First-principles data

formula  system  theory  remark  result
AlCpCl2 adsorbed on Al/Co-terminated CoAl(110)  -  rev-vdW-DF2  this method missed its lab check on binding energies  ΔG of adsorption at 200 °C and a pressure of 10 Pa, harmonic adsorbate model -1.75 eV; ΔG of adsorption at 300 °C and a pressure of 10 Pa, harmonic adsorbate model -1.44 eV; ΔG of adsorption at 400 °C and a pressure of 10 Pa, harmonic adsorbate model -1.14 eV
gaseous WPhCl5  name: pentachloro(phenyl)tungsten  PBE0-D3(BJ)//ωB97X-D3(BJ)  not checked against measurements  IP_vert 8.99 eV; ionization energy (adiabatic) 8.53 eV; electron affinity (vertical) 3.62 eV; AEA 3.86 eV; anion vertical electron detachment energy (VEDE) 4.00 eV